Computed values

Task: estimate the r2SCAN with HSE06 band edges result for Sr on Hf's site in HfZrO4 (space group P21) (an ordered alloy, in the growth that favours it most, with chemical potentials relative to the elements of -5.72 eV for Sr and -9.21 eV for Hf) (remark: not checked against measurements).
Answer: formation energy at the VBM for charge state 0 4.17 eV, formation energy at the VBM for charge state -2 6.44 eV and formation energy for EF in the middle of the band gap 0.73 eV

Task: estimate the PBEsol result for the band of the bend of OH bonded to Mg and Si (mixed with the motion of the slab's own bonds; one mode per cell) at the reacting site after the step Mg-O-H* + Hf(NMe2)4 → Mg-O-Hf(NMe2)3* + HNMe2 (earlier: MgCp2 binds at O-H and loses Cp as CpH, then H2O replaces the grafted group's Cp with OH, releasing CpH) on OH-terminated α-cristobalite SiO2(101) with 4.9 single Si-OH groups per nm² (simulation cell of 1.6 nm²) (remark: not checked against measurements; the product may have lower forms; rough, from few k-points).
Answer: IR band intensity per simulation cell (sum over both field directions parallel to the surface) 34 km/mol

Task: estimate the r2SCAN result for an O atom (bonded to 2 Ga and 1 Zn; 3.99 Å from the defect) at interstitial H (charge +1; as a hydroxyl; nearest metals Ga at 2.3 Å, Zn at 2.6 Å, Zn at 2.6 Å, Ga at 3.0 Å and Zn at 3.3 Å) in amorphous gallium-zinc oxide (2:1 Ga:Zn) (remark: not checked against measurements; a learned potential made the glass; without the cell's charged background, about 0.2 eV higher per unit of positive charge; with the core hole its sign may differ).
Answer: initial-state O 1s core-level binding energy shift relative to the O average in the defect-free film 0.33 eV and initial-state oxygen 1s core-electron binding energy minus that of the same atom without the defect 0.32 eV

Q: What does RPBE on r2SCAN geometries give for Au in solid solution in iridium dioxide (space group P4_2/mnm) (element-rich limits at μi = μi(pure element) or where a vacancy formation energy reaches zero, other compounds neglected) (remark: the same calculation in r2SCAN missed its lab check; this route is in doubt)?
A: The equilibrium activation energy Q for diffusion via Ir vacancies in the Ir-rich limit, measured from its lowest-energy site is 5.98 eV and the equilibrium Ea for Ir-vacancy-assisted diffusion from the ground-state site, O-rich is 4.15 eV.

Q: What does r2SCAN give for N incorporated on the O sublattice adjacent to N incorporated on the O sublattice (NO–NO) in argutite (germania) (charge +2, C1 symmetry, local vibrational mode: the only one found about its light atoms, mainly a stretch of N-N) (remark: its lab check passed, but had no case like this)?
A: The wave number within the harmonic approximation is 1612 cm^-1 and the harmonic wavenumber ν̃ with both of the defect's nitrogen-14 atoms replaced by nitrogen-15 is 1558 cm^-1.

Task: estimate the rev-vdW-DF2//r2SCAN+rVV10 result for the ligand transfer F* + Hacac → acac* + HF, which hands acac to a top Ga atom (originally bonded to 3 N and 3 F) on GaN(0001), with three F for every four top Ga atoms (1.40 nm² cell) (remark: not checked against measurements; other bonds change too; the polar slab has an unscreened field).
Answer: reaction energy from the deepest bound state found to the separated products 1.29 eV

Q: What does DD-r2SCAN give for Sn incorporated on the Hf sublattice adjacent to Mg incorporated on the Hf sublattice (SnHf–MgHf) in monoclinic hafnia (ground-state structure at each charge state q) (remark: not checked against measurements)?
A: The algebraically smallest eigenvalue of Pij, the elastic dipole tensor, in the -2 charge state with EF at the valence-band edge (positive if the crystal expands) is -5.8 eV, the middle eigenvalue of the elastic dipole tensor, charge state -2, EF at the valence band maximum (positive for lattice expansion) is 2.3 eV and the largest principal elastic dipole component, q = -2, Fermi level referenced to and set at the VBM (positive sign for lattice dilation) is 9.2 eV.

Q: What does HISS + one-dimensional multiphonon theory with HSE06 coupling give for Cr incorporated on the La sublattice (CrLa) in hexagonal lanthana (net magnetization 2 μB (q = +1), 3 μB (q = 0)) (remark: the host also self-traps holes; such values missed their lab check badly, and real capture can be far faster)?
A: The σp(T = 300 K) for direct multiphonon capture of a hole at a defect of charge 0 is 5.2e-19 cm².